When monoclinic CuAgSc2S3Te in Cm, #8 (constrained to the CuAgAl2S3Te lattice) is calculated with sX-LDA, the theoretical lowest direct band-gap energy E_dir is 1.321 eV.